| Compound | Case | Theory | Remark | Segregation energy from its most stable site in bulk Ir (negative if bound) [eV] |
|---|---|---|---|---|
| Al migration along the coincidence-lattice interface of Ir(111) with Si-terminated 3C-SiC(111) | 4:3 surface unit cells, twist angle 30°, in-plane strain in SiC of 1.9% and 1.9% | RPBE | the same calculation in r2SCAN missed its lab check; an idealized interface | -0.28 |
| grain boundary diffusion of Cu along the Σ7 (321)[-111] symmetric tilt boundary in fcc Ir | - | RPBE | the same calculation in r2SCAN missed its lab check | -0.15 |
| diffusive transport of aluminum along the Ir(111)/TiN(111) coincidence interface (TiN terminated by N) | 16:13 surface unit cells, twist angle 13.9°, in-plane strain in TiN of 0.8% and 0.8% | GGA-PBEsol | the same calculation in r2SCAN missed its lab check; an idealized interface | -1.08 |